Task: estimate the r2SCAN molecular dynamics result for the recoil ejection of Ti from the surface of TiN(100) in which 2.8 N per nm² have been replaced by O, from an initially bare slab (kick along the outward normal to the Ti atom, which has 3 Ti-N and 2 Ti-O bonds to the surface and lies 0.22 Å below the highest atom, 0.71 nm² cell at 0 K, one trajectory after a recoil of 8.224 eV).
Answer: magnetic moment within the Ti's atomic spheres (at 9.3 fs) 0.84 μB, magnetic moment within the Ti's atomic spheres (at 19.67 fs) 1.31 μB, magnetic moment within the Ti's atomic spheres (at 29.48 fs) 1.65 μB, magnetic moment within the Ti's atomic spheres (at 43.69 fs) 2.00 μB, magnetic moment within the Ti's atomic spheres (at 60.44 fs) 2.30 μB and magnetic moment within the Ti's atomic spheres (at 82.9 fs) 2.42 μB